Simulation summary

In<sub>4</sub>N<sub>3</sub>Sb [R3m, #160]
functional: BLYP
remark: doubtful: it includes the strain energy of another functional's geometry
E<sub>f</sub>: 0.24 eV per atom

CrF<sub>6</sub>Ge [R-3, #148]
functional: r2SCAN
G<sub>VRH</sub>: 23.07 GPa
aggregate Young's modulus Y (VRH): 53.82 GPa
max. atomic spin moment m<sub>s</sub>: 3.354 Bohr magnetons
ν<sub>H</sub>: 0.167
v<sub>L</sub> (polycrystal): 3.823 km/s
polycrystalline shear wave velocity: 2.418 km/s